r2SCAN predicts that monoclinic C₈H₈BrNSe₂ in P2₁, No. 4 has an effective mass of electrons of 2.29 m_e.